| Formula | Symmetry | System | Method | Remark | Result | lab value |
|---|---|---|---|---|---|---|
| cubic perovskite strontium metasilicate | - | - | HSE06+BSE | - | real part of the complex refractive index at 589 nm with excitonic effects 1.992 | SrSiO3 (monoclinic): refractive index = 1.599 (at 589 nm, smaller of two listed indices) |
| orthorhombic ordered Rb<sub>0.75</sub>K<sub>0.25</sub>I | Cmmm, No. 65 | - | r2SCAN+D4 | - | static k value 5 | - |
| NiAs-type SnCu | - | +1.5% shear deformation between [0001] and [11-20] | HSE06 | without LO-TO splitting | highest phonon wavenumber at q = 0 (without LO–TO splitting) 225 cm⁻¹ | - |
| tetragonal Mg<sub>3</sub>Y<sub>2</sub>Sc | P4/mmm, No. 123 | - | WC | - | average volume per atom 25 Å³ per atom | - |
| Lu2Mn3NiGe4 | C222 | - | r2SCAN | - | total magnetic moment per atom 1.1 μB per atom | - |
| Na2LiAg3C6 | R32 | +1.5% uniaxial strain along [11-20] | PBEsol | - | computed lowest direct bandgap 2.280 eV | - |
| tetragonal Cs<sub>2</sub>SrF<sub>4</sub> | I4/mmm, No. 139 | under 1 GPa | HSE06 | - | average volume per atom 24 Å³ per atom | - |
| GeSi3C3Sn | Cm | -0.5% biaxial strain in the (010) plane | HSE06 | - | computed lowest direct bandgap 0.711 eV | - |
| tetragonal indium | I4/mmm, No. 139 | - | HISS | - | average DOS within approximately ±0.2 eV of the Fermi level 0.363 states/eV per atom; ⟨v<sub>F</sub>⟩ 18.30 10⁵ m/s | - |
| tetragonal silver lanthanum molybdate | I-4, No. 82 | under 5 GPa | PBEsol | - | static k value 14 | - |
| hexagonal Au<sub>2</sub>Sb | P6<sub>3</sub>/mmc, No. 194 | - | PBEsol | - | length of lattice vector a 4.155 Å; lattice parameter c 8.529 Å; ρ 13.43 g/cc; average nearest-neighbor distance 2.770 Å | - |
| rhombohedral Mg<sub>2</sub>Zn<sub>3</sub>Se<sub>3</sub>Te<sub>2</sub> | R3m, No. 160 | - | MACE-MPA-0+D3(BJ) (machine-learned potential) | - | lowest optical phonon frequency at Γ (imaginary shown as negative) 22.60 cm⁻¹ | - |